Bi on Zn's site in wurtzite ZnO in P63mc (net spin 0 μB at charge +3 and 1 μB at charge +2) was studied in HISS + one-dimensional multiphonon theory with HSE06 coupling (remark: one vibration describes it poorly; other routes probably dominate; such values missed their lab check badly, and real capture can be far faster), where its direct multiphonon capture cross-section at 300 K (electron capture at charge +3) equals 2.7e-21 cm².
Within RPBE//rev-vdW-DF2, the reaction Ru(Me-amd)2(CO)2* → Ru(Me-amd)2(CO)* + CO* on Ru(0001) precovered with 15.7 Zn per nm² (1.59 nm² cell, Me-amd: N,N'-dimethylacetamidinate) (remark: the reactant is unbound in this method, so this means little) is found to have an activation barrier from the adsorbed reactant of 2.65 eV.
Dissolved Cu in Ni<sub>2</sub>Al<sub>3</sub> in P-3m1 (rich limits set by the pure elements or spontaneous vacancies, ignoring other compounds) was studied in optB86b-vdW on r2SCAN geometries (remark: the same calculation in r2SCAN missed its lab check), where its equilibrium activation energy of diffusion by Ni vacancies, from its most stable site (Ni-rich) equals 5.16 eV and its equilibrium activation energy of diffusion by Ni vacancies, from its most stable site (Al-rich) equals 3.02 eV.
A surface Mo atom (bonded to 10 Mo, and to Cl of the adsorbate; level with the adsorbate-free surface's top heavy atom; one of 7 alike) beside reacted NbCl5 (split into Cl2Nb (on Mo) and 3 × Cl (on Mo)) on clean Mo(110) (coverage 0.89 per nm²) was studied in r2SCAN+rVV10 (remark: other products may be lower), where its shortest bond length Mo-Mo equals 2.56 Å, its longest bond length Mo-Mo equals 3.15 Å and its bond length Mo-Cl (to the adsorbate) equals 2.53 Å.
Within PBEsol ΔSCF on HSE06 geometries, a C atom (bonded to 4 Si at 1.89 to 1.99 Å; 3.0 Å from the defect's centre; 1.9 Å into the 4H-SiC from the interface) at a C vacancy (charge 0; 3.7 Å into the 4H-SiC from the interface) in a stack of SiO<sub>2</sub> layer on the 4H-SiC(1-100) surface (remark: atoms' shifts narrowly missed their lab check; one small model of the interface) is found to have a core-level C 1s binding-energy shift (relative to the same atom without the defect) of 0.17 eV, an initial-state part of the C 1s shift (relative to the same atom without the defect) of 0.38 eV and a final-state (screening) part of the C 1s shift (relative to the same atom without the defect) of -0.21 eV.
wurtzite CdS (P63mc) with Ga on 1.39% of the Cd sites (2.8×10²⁰ cm⁻³) (periodic array of neutral dopants, at the undoped r2SCAN+rVV10 lattice, no spin-orbit coupling) was studied in LAK on r2SCAN geometries (remark: not checked against measurements), where its Fermi level above the conduction band edge (undoped host with as many electrons in jellium) equals 0.625 eV.
An ordered monolayer of the phosphonic acid C11H26NO3P (R-PO(OH)2 → RPO3H* + H*, R = 11-aminoundecyl, H* on a surface anion) on clean anatase TiO<sub>2</sub>(101) surface (3.45 molecules per nm², 2 per cell) was studied in optB88-vdW on rev-vdW-DF2 geometries (remark: not checked against measurements), where its reaction energy per molecule (from the uncoated surface and the gas, negative if favourable) equals -3.60 eV.
Cu at the Hf position in HfO<sub>2</sub> in Pca2<sub>1</sub> was studied in DD-RSH-CAM (remark: this charge state isn't settled), where its distance from the Cu atom to its nearest neighbour, O (charge +4) equals 1.77 Å, its displacement of the Cu atom from the lattice site (charge +4) equals 1.08 Å, its distance from the Cu atom to its nearest neighbour, O (charge +3) equals 1.85 Å and its displacement of the Cu atom from the lattice site (charge +3) equals 0.97 Å.
gaseous LaH(iPr)2 (name: hydridodiisopropyllanthanum) was studied in ωB97M-V//ωB97X-D3(BJ), where its C 2p share of the orbital emptied by vertical ionization equals 65 %, its H 1s share of the orbital emptied by vertical ionization equals 14 %, its La 5d share of the orbital emptied by vertical ionization equals 12 % and its root-mean-square radius of the orbital emptied by vertical ionization equals 2.5 Å.
Within r2SCAN on HSE06 geometries, Si on Ge's site next to a vacancy of O in rutile GeO2 in P42/mnm (charge +1, spin 1/2, about C2v symmetry, nucleus: Si with 5 O at 1.67 to 1.76 Å, part of the defect, 3.76 Å from the atom with the most spin) (remark: this charge is never the stable one; the isotropic part lacks core polarization) is found to have an isotropic ²⁹Si hyperfine coupling a of -5.59 MHz and an axial ²⁹Si hyperfine coupling b (A∥ = a + 2b) of -0.92 MHz.
solid Ga2(C7H16NO)2(tBu)4 (C7H16NO has SMILES CC(C)(C)NCCC[O-]) (molecular crystal, space group C2/c, 4 formula units per primitive cell, an ordered model of a disordered crystal) was studied in rev-vdW-DF2, where its mean Ga-O bond length equals 1.989 Å, its mean Ga-C bond length equals 2.026 Å, its shortest intermolecular H-H contact equals 2.20 Å, its shortest intermolecular C-H contact equals 2.81 Å and its shortest intermolecular C-C contact equals 3.59 Å.
A recoiling Se atom in WSe<sub>2</sub> (2H polytype, bonded to 3 W, 150-atom cell at 0 K, at r2SCAN+rVV10's lattice, kicked along [-0.18 -0.82 1 0.12], 50° from pointing at a bonded neighbour, on a line that passes 0.8 Å from the W atom 4.1 Å ahead) was studied in r2SCAN molecular dynamics, where its farthest excursion of the struck atom (after a recoil of 29.7 eV) equals 2.99 Å, its farthest excursion of the struck atom (after a recoil of 35.7 eV) equals 3.18 Å, its farthest excursion of the struck atom (after a recoil of 42.8 eV) equals 3.29 Å, its farthest excursion of the struck atom (after a recoil of 46.9 eV) equals 3.34 Å and its farthest excursion of the struck atom (after a recoil of 51.4 eV) equals 3.65 Å.
ZnO (P63mc) with Be on 1.39% of the Zn sites (5.9×10²⁰ cm⁻³) (periodic array of neutral dopants, at the undoped r2SCAN lattice, no spin-orbit coupling) was studied in TASK on r2SCAN geometries (remark: the same calculation in HSE06 missed its lab check), where its theoretical change in the band gap on doping (between the host-like band edges) equals 0.035 eV.
Within HISS, Au_Si close to the Si<sub>4</sub>O<sub>5</sub>N<sub>2</sub>–Si(001) interface (3.4 Å into the Si from interface 1) (remark: one site in one model; one charge is only metastable) is found to have a transition level above valence band of Si (-1/-2) of 1.47 eV.
Within HSE06 on r2SCAN geometries, an O atom (bonded to 3 Ga; 3.50 Å from the defect) at interstitial H (charge -1; as a hydroxyl; nearest metals Ga at 2.5 Å, Ga at 2.6 Å, Zn at 2.6 Å, Zn at 2.9 Å and Zn at 3.4 Å) in amorphous Ga-Zn mixed oxide with a molar Ga-to-Zn ratio of 1:1 (remark: such values missed their lab check; a learned potential made the glass; metals trap two of the electrons; includes a lasting rearrangement of the glass) is found to have a quadrupole coupling C_Q of ¹⁷O of 6.23 MHz.
Within r²SCAN, an In atom (bonded to 6 O; 3.96 Å from the defect) at an O vacancy with one H 4.0 Å away (charge -1; as H on metal; the missing O was bonded to 1 In, 1 Ga and 1 Zn; the metals nearest to the vacant site are Ga at 1.4 Å, In at 1.7 Å, Zn at 2.2 Å, Zn at 3.3 Å and In at 3.5 Å) in InGaZnO<sub>4</sub> in the amorphous phase (remark: such values missed their lab check, which had only other elements; a learned potential made the glass; metals trap two of the electrons, and in HSE06 such forms are almost never as stable as charge +1) is found to have a quadrupole coupling C_Q of ¹¹⁵In of -146 MHz and a field-gradient asymmetry η of 0.74.
The band of the rock of CH3 bonded to Si (mixed with the wag of SiH2 bonded to C and Ge; 2 modes per cell) at the reacting site after the step SiH3CH3(g) → SiH2CH3* + H* (at two bonded surface atoms (bare Ge and bare Ge)) on Si(110) surface with all other sites capped by H (1.3 nm² cell) was studied in r2SCAN+rVV10 (remark: the product may have lower forms), where its harmonic wavenumber (intensity-weighted mean) equals 873 cm-1 and its harmonic wavenumber with D in place of H equals 678 cm-1.
An ordered monolayer of the carboxylic acid C7HF5O2 (R-COOH → RCOO* + ½ H2, R = pentafluorophenyl) on clean Ir(111) was studied in BEEF-vdW on rev-vdW-DF2 geometries (remark: this kind of calculation missed its lab check), where its packing density with the lowest energy per molecule (out of 2.62, 3.14 and 3.93) equals 3.93 molecules/nm².
a short-circuited capacitor of tetragonal P4mm KNbO<sub>3</sub>(001) with Ir-terminated IrAl(001) electrodes (16 cation planes thick, ending in NbO2 below and KO above, CsCl-type IrAl strained to fit the film, abrupt single-domain model, polarized toward the top interface, planes counted from the interface that the polarization points away from) was studied in r2SCAN+rVV10 (remark: not checked against measurements; the electrode is strained by up to 6.1%), where its out-of-plane polar cation-anion offset in cation plane 13 equals 0.14 Å, its out-of-plane polar cation-anion offset in cation plane 14 equals 0.06 Å, its out-of-plane polar cation-anion offset in cation plane 15 equals 0.15 Å and its out-of-plane polar cation-anion offset in cation plane 16 equals -0.27 Å.
An I atom (bonded to Ti of the surface) of reacted SiI4 (split into I3Si (on Ti) and I (on Ti)) on pristine TiN (100) facet (coverage 0.86 per nm²) was studied in r2SCAN+rVV10 (remark: other products may be lower), where its bond length I-Ti (to the surface) equals 2.77 Å and its height above the adsorbate-free surface's top heavy atom equals 2.8 Å.
Si–N bond scission by aqueous HF/HCl in the SiN_x model cluster Si(NH<sub>2</sub>)<sub>2</sub>(OH)-N(SiH<sub>3</sub>)<sub>2</sub> (3 further explicit waters, etchant at 1 mol/L, its parts already together, associative path) was studied in r2SCAN-D4/SMD//B3LYP-D4 (remark: this method missed its lab check; probably overstates the barrier, as another protonated group would leave first; ωB97M-V's Si-N barriers are far below those from measured etch rates), where its Gibbs energy barrier at 25 °C (largest rise from the reactants or any minimum reached first) equals 51.8 kJ/mol and its log10 of the Eyring rate per bond in s⁻¹ (25 °C, 1 mol/L of preassociated etchant) equals 3.7.
F⁻-mediated splitting of SiH<sub>2</sub>(GeH<sub>3</sub>)-GeH<sub>3</sub> (SiGe model cluster) at its Si–Ge bond under aqueous conditions (6 further explicit waters, etchant at 1 mol/L, associative path) was studied in PBE0-D3(BJ)/SMD//B3LYP-D4 (remark: this method missed its lab check; no saddle was found, so a constrained structure stands in for it), where its Gibbs energy of the second transition state relative to the separated reactants (Si-Ge breaks, 25 °C) equals 81.0 kJ/mol and its Gibbs energy of the third transition state relative to the separated reactants (Si-O forms, 25 °C) equals 80.8 kJ/mol.
An In atom (bonded to 5 O at 2.08 to 2.33 Å) in amorphous In-Ga mixed oxide with a molar In-to-Ga ratio of 1:1 (defect-free, quenched sample 6) was studied in r2SCAN with semicore states (remark: such values missed their lab check, which had only other elements; a learned potential made the glass), where its quadrupole coupling C_Q of ¹¹⁵In equals -193 MHz.
Within r²SCAN, a Si vacancy near the interface of SiO2 on Si0.75Ge0.25(001) strained to Si (0.9 Å into the Si0.75Ge0.25 from interface 1, at a site bonded to 2 O + 2 Si, Fermi level at the VBM of Si0.75Ge0.25, against Si) (remark: one site in one model; the defect moves or rebonds away from this site; includes a wider rearrangement of the stack; not converged with the cell's size; not checked against measurements) is found to have a formation energy (charge 0) of 1.48 eV.